First-principles data

Compound; Symmetry; Theory; Result
ThVN₃; P1; r²SCAN; "nearest-neighbour V–N distance 1.79 Å; nearest-neighbour Th–N distance 2.34 Å"
ZnNiF₄; C2/c; r2SCAN+U; "nearest-neighbour Zn–F distance 1.98 Å; nearest-neighbour Ni–F distance 2.00 Å"
violet tungsten oxide (W₁₈O₄₉); P2/m; r2SCAN+U; nearest-neighbour W–O distance 1.78 Å
Mg₃₀FeVO₃₂; P4/mmm; r2SCAN+U; "nearest-neighbour Mg–O distance 2.06 Å; nearest-neighbour Fe–O distance 2.11 Å; nearest-neighbour V–O distance 2.14 Å"
Sr3Co2Ge7; Cmmm; r²SCAN; "nearest-neighbour Co–Ge distance 2.34 Å; nearest-neighbour Sr–Ge distance 3.08 Å"
Cs₃CuCl₅; Ibam; r2SCAN+rVV10; "nearest-neighbour Cu–Cl distance 2.24 Å; nearest-neighbour Cs–Cl distance 3.33 Å"
Cu₃GeBr₂F₆; C2/m; r2SCAN+U; "nearest-neighbour Ge–F distance 1.80 Å; nearest-neighbour Cu–F distance 2.18 Å; nearest-neighbour Cu–Br distance 2.34 Å"
Y₂Ir₂In₃; C2/m; r²SCAN; "nearest-neighbour Ir–In distance 2.72 Å; nearest-neighbour Y–Ir distance 2.98 Å"
Na₄Bi₂O₅; P1̄; r²SCAN; "nearest-neighbour Bi–O distance 2.03 Å; nearest-neighbour Na–O distance 2.25 Å"
MgZn2-type CsNa₂; -; r²SCAN; "minimum Na–Na interatomic distance 3.86 Å; nearest-neighbour Cs–Na distance 4.61 Å"
CaLa₂Ni₆; P6/mmm; r²SCAN; "minimum Ni–Ni interatomic distance 2.30 Å; nearest-neighbour Ca–Ni distance 3.07 Å; nearest-neighbour La–Ni distance 3.07 Å"
CaLa₃Ni₁₄; R3m; r²SCAN; "minimum Ni–Ni interatomic distance 2.43 Å; nearest-neighbour Ca–Ni distance 2.87 Å; nearest-neighbour La–Ni distance 2.87 Å"